{"formula": "Ba6BiSb2As", "sg": "P21/c", "xc": "r²SCAN+rVV10", "electron effective mass m* [m₀]": 0.28}
{"formula": "Ba2BeN2", "sg": "I4/mmm", "xc": "r²SCAN", "electron effective mass m* [m₀]": 0.90}
{"formula": "Ba2CrO3Cl", "sg": "P4/nmm", "xc": "r²SCAN+U", "electron effective mass m* [m₀]": 0.76}
{"formula": "α-PdCl2", "xc": "r²SCAN+rVV10", "electron effective mass m* [m₀]": 0.92}
{"formula": "NiPtTeO6", "sg": "P4_2nm", "xc": "r²SCAN+U", "electron effective mass m* [m₀]": 0.61}
{"formula": "CaBi2B4O10", "sg": "P-1", "xc": "r²SCAN", "electron effective mass m* [m₀]": 3.80}
{"formula": "Rb2ReBr5F", "sg": "I4mm", "xc": "r²SCAN+rVV10", "electron effective mass m* [m₀]": 9.60}
{"formula": "RbSb2O4(PO4)", "sg": "C2/c", "xc": "r²SCAN", "electron effective mass m* [m₀]": 0.50}